Computed values

crystal	system	functional	remark	result
vacuum-separated ZrO$_{2}$ (011) slab containing 8 cation layers and constructed from the monoclinic structure (space group P21/c)	with 1 × (O replaced by 2 F) on each face per 38 Å² cell	PBEsol on r2SCAN+rVV10 geometries	not checked against measurements	surface energy γ (mean of both faces, relative to the crystal and free HF and H2O at 0 K) 0.2 J m⁻²; E$_{form}$ referenced to monoclinic P21/c bulk and free molecular HF and H$_{2}$O at 0 K 64.9 meV per cation; surface reaction energy for HF on the bare film, per O swapped for 2 F with H$_{2}$O eliminated (negative if downhill) -3.009 eV; unsigned vacuum potential jump ΔV$_{vac}$ between opposite faces 0.00 eV
free-standing Hf$_{0.5}$Zr$_{0.5}$O$_{2}$ slab (parent phase: polar orthorhombic Pca21, orientation: (010), cation layers: 6)	polar axis c, Hf and Zr in alternate planes, with 1 H2O taken up on each face per 27 Å² cell	HSE06 on r2SCAN+rVV10 geometries	the same calculation in r2SCAN+rVV10 missed its lab check	surface energy γ (mean of both faces, relative to the crystal and free H2O at 0 K) 0.8 J m⁻²; energy of adsorption on the initially bare film, per H$_{2}$O (negative when energetically favoured) -1.740 eV
vacuum-separated HfO$_{2}$ (101) slab containing 5 cation layers and constructed from the monoclinic structure (space group P21/c)	bare	LDA on r2SCAN+rVV10 geometries	not checked against measurements	surface energy γ (mean of both faces) 2.0 J m⁻²; excess energy over the monoclinic bulk crystal (space group P21/c) 1032.2 meV per cation; unsigned vacuum potential jump ΔV$_{vac}$ between opposite faces 0.67 eV
a free-standing (112) film of 6 cation layers cut from anatase (I41/amd) TiO2	with 1 NH3 taken up on each face per 29 Å² cell	r2SCAN+rVV10	not checked against measurements	surface energy γ (mean of both faces, relative to the crystal and free NH3 at 0 K) 0.4 J m⁻²